[r²SCAN] Ga2AlP3 (I-4m2), +1.5% biaxial strain in the (001) plane, other dimensions held: theoretical Eg (direct) = 1.998 eV
[r2SCANh] intermetallic LiTaIrAl (#216), +4.5% biaxial strain in the (001) plane, other dimensions held: theoretical VBM–CBM gap = 1.05 eV
[HSE] sodium gold carbide NaAuC2 (#123): density ρ = 5.393 g/cm3, mean NN distance = 1.804 Å, lattice parameter a = 3.797 Å, unit-cell parameter c = 5.212 Å, average of the 8 shortest interatomic distances from the Na site = 2.755 Å
[GGA-PBEsol] scandium molybdenum nitride ScMoN3 (#40), +3% biaxial strain in the (100) plane (remark: without LO-TO splitting): highest optical phonon frequency at Γ = 889 cm⁻¹
[HSE] SrMgZn2H4F4 (#65): average distance d_avg from H to the 2 nearest atoms = 1.805 Å
[HSE] InAl2P3 (I-4m2), +3% uniaxial strain along [001]: theoretical VBM–CBM gap = 2.14 eV
[r²SCAN] Al3PAs2 (P3m1), at 3 GPa: volumetric strain = -3.390 %
[rVV10] Zn2SeCl2 (#164): formation energy from the elements = -0.89 eV per atom
[PET-OMAD-S (machine-learned potential)] MgZn3Se3Te (#156), +1% biaxial strain in the (11-20) plane: cell volume per atom = 25.0 A^3/atom
[HSE] LiBaAs (P4/nmm): theoretical VBM–CBM gap = 0.83 eV
[r2SCAN+D3(BJ)] bismuth disulfide (#12): lowest optical-branch frequency at the BZ center (negative for an imaginary mode) = 26.73 cm⁻¹
[r2SCAN+SOC] Ge3Sn6C (#160): electronic density of states near the Fermi level (within about 0.2 eV) = 0.130 states/eV per atom